The band of the O-H stretch of hydrogen-bonded OH bonded to Si (one mode per cell) at the reacting site after the step O-H* + Hf(OEt)4 → O-Hf(OEt)3* + EtOH on (101) surface of α-cristobalite SiO2 with 4.9 Q³ silanols/nm² (1.6 nm² cell) was studied in DFT (PBEsol) (remark: such values missed their lab check in r2SCAN+rVV10; the product may have lower forms), where its harmonic frequency equals 2787 cm^-1.
aqueous-phase hydrolysis by H2O of the Si–O bond of the SiO_xN_y model cluster Si(OH)3-OSi(NH2)3 (3 further explicit waters, in pure water, associative path) was studied in LC-ωPBE-D3(BJ)/SMD//B3LYP-D4 (remark: this method missed its lab check; in ωB97M-V/SMD it lies below a neighboring minimum, so is no barrier from that side), where its Gibbs free energy of the first transition state (Si-O bond formation) relative to the separated reactants at 25 °C equals 58.7 kJ mol⁻¹.
a regular O atom (as a self-trapping site) near the interface of amorphous Al2O3 on amorphous InGaZn4O7 (5.6 Å into the amorphous InGaZn4O7 from interface 1, at a site bonded to 1 In + 2 Zn) was studied in HSE06 hybrid DFT (remark: one site in one model; shallow levels aren't counted), where its stable charge state at the VBM of amorphous InGaZn4O7 equals 1 e and its equilibrium charge state at EF = EC in a-InGaZn4O7 equals 0.00 e.
Within r2SCAN on r2SCAN+rVV10 geometries, a surface P atom (bonded to 3 In, and to F of the adsorbate; 0.5 Å below the adsorbate-free surface's top heavy atom) beside reacted SF6 (split into F3S (with no bond to the surface), 2 × F (on In) and F (on P)) on pristine InP (110) facet (coverage 0.68 per nm²) (remark: other products may be lower) is found to have a Bader atomic charge q(P) in the electronic ground state of 0.14 e and a Bader charge of P with the core hole (hole charge included) of 0.09 e.
Within r2SCAN+rVV10, a surface Al atom (bonded to H and 3 N; 0.1 Å above the adsorbate-free surface's top heavy atom; one of 2 alike) beside reacted trisilylamine (split into H7NSi3 (on N) and 2 × H (on Al)) on bare AlN(10-10) (coverage 1.08 per nm²) (remark: other products may be lower) is found to have a bond distance R(Al–H) of 1.60 Å, a smallest bonded Al–N distance of 1.88 Å and a longest Al–N bond length of 1.99 Å.
Within DD-RSH-CAM, Se on O's site in ceria (CeO2) (Fm-3m) (remark: r2SCAN misplaces the host's 4f levels; an unsure finite-size correction) is found to have a charge-state transition level (6+/0) referenced to the VBM of 2.59 eV and a charge-state transition level (6+/0) under the CBM of 2.54 eV.
Within RPBE ΔSCF on r2SCAN+rVV10 geometries, a C atom (in C2H6N; bonded to 3 H and N; one of 2 alike) of the adsorbed product of the step Ti(NMe2)4 → Ti(NMe2)3* + NMe2* on Mo(110), with half a layer of O in threefold hollows (2×1) (coverage 0.89 per nm²) (remark: not checked against measurements; the product may have lower forms) is found to have a core-level C 1s binding-energy shift (relative to C bonded to 3 H and N in gaseous Ti(NMe2)4, a mean over 8 such atoms, after adding the adsorbate-free surface's work function) of -0.61 eV.
Within ωB97X-D3(BJ), the gas-phase ligand exchange Mo(CH2CHCH2)Cp(CO)2 + SiH2I2 → MoCpI(CO)2 + SiH2ICH2CHCH2 is found to have an interatomic distance R(Mo-I) of the newly created bond in the first product of 2.61 Å, a Mayer's bond order for the new molybdenum-iodine bond in the first-listed product of 1.13, a partial atomic charge (Hirshfeld) on Mo in product 1 of 0.35 e, a r(Si–C) for the bond formed in the second product of 1.87 Å, a MBO of the newly formed Si–C bond in product 2 of 1.06 and a net charge on Si in the second product from Hirshfeld population analysis of 0.29 e.
gaseous MnCp(CO)2(NCMe)⁺ (doublet, cation of: (acetonitrile)dicarbonyl(cyclopentadienyl)manganese) was studied in ωB97M-V//ωB97X-D3(BJ), where its electronic energy of the sextet relative to the doublet equals 0.48 eV.
hexagonal SiC (4H, P6₃mc) containing 7.6×10²⁰ In atoms/cm³ in place of 1.56% of the Si atoms (periodic array of neutral dopants, site beside 4 C (hexagonal), at the undoped r2SCAN lattice, site symmetry 3m, no spin-orbit coupling) was studied in r2SCAN meta-GGA (remark: not checked against measurements; another form is close in energy, and other methods may prefer it; its carriers are neither clearly free nor bound), where its EC(doped) − EC(undoped) with the host cores aligned equals 0.054 eV, its unfolded spectral weight of the conduction band minimum equals 98 %, its percentage contribution of indium to the conduction band minimum (CBM) equals 0.9 % and its exchange splitting of the conduction band minimum (minority minus majority spin) equals 0.002 eV.
One impact of a neutral 25 eV Ar atom on bare Si(100), with buckled dimers (p(2×2)) (incident along the normal, on a line that passes 1.31 Å from Si 0.7 Å below the top and 0.90 Å from Si 1.4 Å below the top, slab at 0 K) was studied in RPBE on r2SCAN geometries (remark: not checked against measurements; one trajectory, not a mean), where its residual energy change ΔE (relaxed slab and departed species at rest minus unperturbed slab and free projectile) equals 1.92 eV.
An ordered monolayer of the amine C10H6F17N (R-NH2 → RNH2*, R = 1H,1H,2H,2H-perfluorodecyl) on bare Ta(110) surface (3.26 molecules per nm², 1 per cell) was studied in BEEF-vdW on rev-vdW-DF2 geometries (remark: this kind of calculation missed its lab check; such changes were mostly too negative), where its work function difference (coated minus uncoated) equals -1.19 eV.
Within HSE06 hybrid DFT, a Tc dopant on a Ga site in indium gallium zinc oxide (P2/m) (Ga and Zn ordered in rows, charge 0, spin 2, about Cs symmetry, nucleus: Ga with 5 O at 1.84 to 2.23 Å, 3.41 Å from the atom with the most spin, mean of 2 alike) (remark: the isotropic part lacks core polarization) is found to have an isotropic hf interaction constant a of ⁶⁹Ga of 29.9 MHz and a ⁶⁹Ga anisotropic hyperfine parameter b (A∥ = a + 2b) of 1.23 MHz.
the gas-phase ligand exchange NiCp(NO) + Al(CH3)3 → Ni(CH3)(NO) + Al(CH3)2Cp was studied in PBE0-D3(BJ)//ωB97X-D3(BJ) (remark: not checked against measurements; spin-contaminated), where its enthalpy change at 298 K from the separated reactants to the singlet activated complex of step 1 of 2 equals -0.3 kJ mol⁻¹.
Within binary-encounter-Bethe (BEB) theory on G0W0 levels//ωB97X-D3(BJ), gaseous V(OiPr)3 (name: triisopropoxovanadium) (remark: not checked against measurements) is found to have a peak electron-impact TICS of 36.1 Å² and an electron energy at the peak of the ionisation cross section of 78 eV.
Ti on Hf's site next to Zr on Hf's site in HfO2 (Pca21) (charge +1, spin 1/2, about C1 symmetry, nucleus: Zr with 7 O at 2.01 to 2.51 Å, part of the defect, 4.68 Å from the atom with the most spin) was studied in PBEsol on HSE06 geometries (remark: not checked against measurements; a lower, rearranged state exists; the electron may be partly the host's own), where its quadrupolar coupling constant of ⁹¹Zr equals -40.6 MHz.
Within HSE06 ΔSCF on r2SCAN geometries, a pair made of a H interstitial and the Si vacancy in zircon (ZrSiO4) (charge -3, atom: O with 1 H at 0.98 Å and 2 Zr at 2.05 to 2.18 Å, 1.0 Å from the defect) (remark: such values missed their lab check) is found to have a binding-energy shift of the O 1s photoemission peak from its position in the defect-free material of -1.11 eV.
Within rev-vdW-DF2, Al-terminated D0₂₃-ZrAl3(110) with adsorbed Al(N(CH3)2)3Cl (remark: this method missed its lab check) is found to have an energy of formation from Al(s), CH4(g), NH3(g), HCl(g) and H2(g) of 0.65 eV.
Within optB88-vdW//rev-vdW-DF2, the reaction Ti(N(CH3)2)2Cl2* → Ti(N(CH3)2)Cl2* + N(CH3)2* on Si/Ti-terminated C54-TiSi2(131) (axes a < b < c) (remark: this method puts whole depositions too far uphill) is found to have a ΔE of reaction with adsorbates at infinite separation of -0.86 eV.
Within r2SCAN meta-GGA, an O atom (bonded to 3 In and 1 Zn; 2.94 Å from the defect) at an O vacancy (charge +2; the missing O was bonded to 2 In, 1 Ga and 1 Zn; nearest metals In at 2.0 Å, Zn at 2.0 Å, In at 2.4 Å, Ga at 2.6 Å and Ga at 3.6 Å) in amorphous oxide with a metal composition of In:Ga:Zn = 2:3:1 (remark: not checked against measurements; a learned potential made the glass; without the cell's charged background, about 0.2 eV higher per unit of positive charge; with the core hole its sign may differ) is found to have an initial-state contribution to the O 1s binding energy shift from the average over O atoms in the defect-free film of 0.47 eV and an initial-state contribution to the O 1s binding energy shift, referenced to the same atom with no defect present of 0.14 eV.
Within B2GP-PLYP-D3(BJ)//ωB97X-D3(BJ), the gas-phase ion-pair formation e⁻ + TePhCl → TePh⁺ + Cl⁻ + e⁻ (remark: not checked against measurements) is found to have a thermodynamic energy threshold E_thr at 0 K of 6.92 eV.
Within rev-vdW-DF2, an ordered monolayer of the phosphonic acid C6H6F9O3P (R-PO(OH)2 → RPO3H* + ½ H2, R = 1H,1H,2H,2H-perfluorohexyl) on bare Al(111) surface (2.42 molecules per nm², 1 per cell) (remark: not checked against measurements) is found to have a Φ_bare of 4.24 eV.
Within PBEsol ΔSCF on r2SCAN+rVV10 geometries, an O atom (bonded to H and C; donating an H bond to O) of intact adsorbed acetic acid on pristine Cu2O (111) facet (coverage 0.81 per nm²) (remark: its lab check passed, but had no case like this; another termination may be more stable; the surface is metastable, as it has a lower form; includes a rearrangement of the slab; less sure, as electrons probably drifted into a level that the hole pulls down) is found to have an O 1s binding energy (referenced to the vacuum level of the adsorbate-free surface, calibrated to one measured line) of 538.54 eV and a binding energy offset of the oxygen 1s photoemission peak from the substrate's own peak of 2.53 eV.
the CH3 adsorbate on the NiAl(110) slab with mixed Al–Ni termination and a pre-existing adlayer of 3.2 Al(CH3) units per nm² (0.94 nm² cell) was studied in rev-vdW-DF2 (remark: this method missed its lab check on clean surfaces), where its ΔE_ads (negative for stable adsorption) equals -1.69 eV and its change in adsorption energy relative to the clean surface (positive = weaker binding) equals -0.01 eV.